Computed values

rhombohedral Zn8MgLa3 (space group R3m, no. 160) / r2SCAN / absorption of a small sphere in water (400 to 700 nm): 13 μm²/μm³ / absorption of a small sphere in water (700 to 1350 nm): 3.1 μm²/μm³
C13H16Cl3NO7 (space group P-1) / r2SCAN+rVV10 / electrons per atom (filled shells, C 2p): 2.5 / band centre from the valence band top (filled shells, C 2p): -4.72 eV / electrons per atom (filled shells, H 1s): 0.6 / band centre from the valence band top (filled shells, H 1s): -4.53 eV / electrons per atom (filled shells, O 2p): 4.5 / band centre from the valence band top (filled shells, O 2p): -3.18 eV
orthorhombic Al3AuRu2 (space group Cmmm, no. 65) / r2SCAN / elastic constant (C44): 114 GPa / elastic constant (C55): 116 GPa / elastic constant (C66): 123 GPa
tetragonal trivanadium heptoxide (space group I4/mmm, no. 139) / r2SCAN+U / formation energy: -2.34 eV/atom [experimental value: V3O7 (C2/c): formation enthalpy -2327.9 kJ/mol, or -2.4127 eV/atom (298 K)]
LaNi2GaAs (space group P4/nmm) / r2SCAN / plasma frequency: 4.18 eV / rms Fermi velocity: 4.58 ×10⁵ m/s / resistivity times mean free path: 13.4 ×10⁻¹⁶ Ω m² / lowest plasma frequency: 3.39 eV / highest plasma frequency: 4.52 eV / resistivity times mean free path along best axis: 11.5 ×10⁻¹⁶ Ω m²
orthorhombic TiTeSe4 (space group Imma, no. 74) / HSE06 / computed band gap: 0.50 eV
orthorhombic Zn2IrZr (space group Pmmn, no. 59) / r2SCAN / plasma frequency: 4.29 eV / rms Fermi velocity: 5.54 ×10⁵ m/s / resistivity times mean free path: 15.3 ×10⁻¹⁶ Ω m² / lowest plasma frequency: 3.90 eV / highest plasma frequency: 4.70 eV / resistivity times mean free path along best axis: 14.8 ×10⁻¹⁶ Ω m²
Cs2NaSnOF5 (space group I4mm) / r2SCAN / electron mass (in the ab plane): 0.60 m_e / electron mass (along c): 0.54 m_e
monoclinic C12H21F2NO3S (space group P2_1, no. 4) / r2SCAN+rVV10 shifted to the HSE06 gap / onset of direct absorption at 1 per μm: 5.68 eV / computed onset above band gap: 0.01 eV / onset of direct absorption at 10 per μm: 6.18 eV / direct absorption at 589 nm: 0.00 per μm / efficiency of an ideal solar cell 0.5 μm thick by direct absorption: 0.0 %
orthorhombic Co3Sc2Ge5 (space group Cmc2_1, no. 36) / r2SCAN / mean Bader basin volume (Sc): 10.6 Å³ / mean Bader basin volume (Co): 13.7 Å³ / mean Bader basin volume (Ge): 17.0 Å³
orthorhombic Cs5OBrCl2 (space group Immm, no. 71) / r2SCAN+rVV10 / formation energy: -1.85 eV/atom
orthorhombic Sn2PtBa (space group Cmcm, no. 63) / r2SCAN / electrons per atom (filled shells, Sn 5p): 3.0 / band centre from the Fermi level (filled shells, Sn 5p): -2.91 eV
Mg3NiRh2In3 (space group P-62m) / r2SCAN / states at the Fermi level: 0.41 per eV per atom
Sr3Au2In (space group P4/mmm) / r2SCAN / states at the Fermi level: 0.57 per eV per atom
monoclinic FeY2Si2 (space group C2/m, no. 12) / r2SCAN / magnetic moment: 0.00 μB/atom
monoclinic WBaF7 (space group P2_1/c, no. 14) / r2SCAN+U / gap slope with pressure: -12.7 meV/GPa / computed gap slope with log volume: 0.31 eV / computed least direct gap slope with log volume: 0.34 eV / log moment slope with log volume: 0.03 / hydrostatic bulk modulus: 24.1 GPa